Calculated properties

Within r2SCAN+rVV10, a free-standing (011) slab of polar orthorhombic (Pca21) HfO2 with 8 cation layers (polar axis c, 1×2 cell, with 3 × (OH⁻ added on the positive face and H⁺ added on the negative face) per 74 Å² cell) (remark: not checked against measurements; it may have no barrier to the lower form; only metastable) is found to have a relative change in interlayer spacing from the bulk value for cation layers 1 and 2 (layer 1 at the positive face of the polarisation) of -19.3 %, a relative change in interlayer spacing from the bulk value for cation layers 2 and 3 (layer 1 at the positive face of the polarisation) of 6.1 %, a relative change in interlayer spacing from the bulk value for cation layers 3 and 4 (layer 1 at the positive face of the polarisation) of -4.1 %, a relative change in interlayer spacing from the bulk value for cation layers 4 and 5 (layer 1 at the positive face of the polarisation) of -1.0 %, a relative change in interlayer spacing from the bulk value for cation layers 5 and 6 (layer 1 at the positive face of the polarisation) of 0.0 % and a relative change in interlayer spacing from the bulk value for cation layers 6 and 7 (layer 1 at the positive face of the polarisation) of 0.6 %.